LiNbO3-type manganese metastannate
functional: r²SCAN+U
largest atomic moment: 4.18 μB
magnetisation: 0.00 T
lead of parallel spins over the best other order: -17 meV per magnetic atom

γ-eucryptite (LiAlSiO₄)
functional: BSE on r²SCAN
linear dichroism of the Li K edge: 9.2 Mb
depth of the Li K edge's first peak under the conduction band by the Bethe-Salpeter equation: 0.7 eV

cubic Rb₂ScGaF₆ (Fm3̄m, #225)
functional: r²SCAN+rVV10
density: 3.77 g/cm³
cohesive energy: 4.69 eV/atom

tetragonal PtInGa (P4/nmm, #129)
functional: r2SCAN
width of the hyperbolic range of photon energy: 0.00 eV
chroma C*: 29
lightness L*: 85
redness a*: 2
yellowness b*: 29
least plasma energy over polarisations: 7.36 eV

rhombohedral aluminum oxyhydroxide (AlO(OH)) (R3m, #160)
functional: r²SCAN+D4
net moment: 0.0 μB/atom

KMnSb (Cmcm)
functional: r²SCAN+rVV10, averaged at 300 K
mean hole mass: 0.58 mₑ

cubic CuIn₂ (Fm3̄m, #225)
functional: r2SCAN
calculated band gap: 0.0 eV

B2 thorium monotelluride
functional: PBEsol
phonon-limited resistivity at 300 K along the best direction, with spin-orbit coupling: 8.41 μΩ cm
ratio of the highest to the lowest resistivity by direction, with spin-orbit coupling: 1
phonon-limited resistivity at 77 K by Ziman's formula, with spin-orbit coupling: 1.61 μΩ cm
rise of the phonon-limited resistivity with temperature at 300 K, with spin-orbit coupling: 0.348 % per K
Drude lifetime of the electrons at 300 K, with spin-orbit coupling: 36.2 fs
plasma energy in PBEsol, with spin-orbit coupling: 4.01 eV

rhombohedral LiAtCl₆ (R3̄, #148)
functional: r²SCAN+rVV10
net moment: 0.0 μB/atom

monoclinic RbFeS₂ (C2/c, #15)
functional: r²SCANh
band gap by r2SCANh: 2.24 eV
excess of the least direct gap over the band gap by r2SCANh: 0.20 eV

CsCl-type AgZn
functional: r2SCAN
net moment: 0.0 μB/atom

hexagonal Na₃Hg₅Sb (P6₃/mcm, #193)
functional: r2SCAN
density: 8.68 g/cm³
energy above competing phases: 61 meV/atom
cohesive energy: 1.13 eV/atom
states at Fermi level: 0.31 per eV per atom

RbCl3 (R-3m)
functional: DD-RSH-CAM with spin-orbit coupling
calculated band gap: 5.5 eV

monoclinic RuIrSb₂ (P2₁/m, #11)
functional: r2SCAN
net moment: 0.0 μB/atom

orthorhombic NaBP₂O₇ (Aem2, #39)
functional: HSE06
calculated band gap: 7.8 eV

orthorhombic Ac₂BeO₄ (Pnma, #62)
functional: r2SCAN
calculated band gap: 4.2 eV

ZnMoTeO6 (P21212)
functional: r²SCAN, of the electrons alone, at long wavelengths
birefringence: 0.287
refractive index: 2.138

tetragonal rubidium uranate (Rb₂UO₄) (I4/mmm, #139)
functional: HSE06
calculated band gap: 3.8 eV

trigonal BiSbCI₂ (P3m1, #156)
functional: r²SCAN+rVV10
volume: 28 Å³/atom

cubic Zn₄B₆O₁₃ (I4̄3m, #217)
functional: r²SCAN+rVV10
remark: without LO-TO splitting
top optical phonon: 1090 cm-1

sinoite (disilicon dinitride oxide)
functional: the Bethe-Salpeter equation (on r²SCAN's bands)
binding energy of the lowest singlet exciton by the Bethe-Salpeter equation: 0.563 eV
height of the lowest singlet exciton above the lowest triplet: 124.3 meV

orthorhombic lanthanum fluoride (LaF₃) (Pmmn, #59)
functional: r2SCAN
electronic permittivity by r2SCAN: 2.98

Sr2Ca4N3Cl3 (P-3m1)
functional: HSE06
calculated least direct gap: 3.21 eV

Na5I3Br2 (Immm)
functional: r²SCAN+rVV10
net moment: 0.0 μB/atom

tetragonal YCu₂Ge₂ (I4/mmm, #139)
functional: r²SCAN+rVV10
spin polarisation of the current, negative for the minority spin: 0.0 %

hexagonal bismuth monobromide (BiBr) (P6₃/mmc, #194)
functional: r²SCAN+rVV10
density: 4.54 g/cm³
energy above competing phases: 280 meV/atom
cohesive energy: 2.28 eV/atom
states at Fermi level: 0.00 per eV per atom

hexagonal PrPt₄B (P6/mmm, #191)
functional: r²SCAN+rVV10
energy of formation: -0.8 eV/atom

orthorhombic Na₂PtSe₂ (Cmc2₁, #36)
functional: HSE06
volume: 23 Å³/atom

Ti2FeP2 (I-42d)
functional: PBE
net moment: 0.0 μB/atom

rhombohedral GeAs₂Te₄ (R3̄m, #166)
functional: r²SCAN with independent particles and optB86b-vdW's gap, where absorption reaches 1 per μm
remark: by direct transitions alone, 0.18 eV above the indirect gap
photon energy at which absorption reaches 1 per μm: 0.38 eV

monoclinic Hg₂UO₄ (P2/m, #10)
functional: r²SCAN+D4
density-of-states mass of the electrons: 4.92 mₑ
electrons' least distance to the next band, among the states near their edge: 0.08 eV
electron mass in the lightest direction: 4.55 mₑ
electron mass in the heaviest direction: 10.93 mₑ
electrons' distance to the next band at their edge: 0.21 eV
density-of-states mass of the holes: 3.17 mₑ

orthorhombic Rb₂HfAs₂ (Ibam, #72)
functional: r²SCAN+rVV10
static permittivity: 10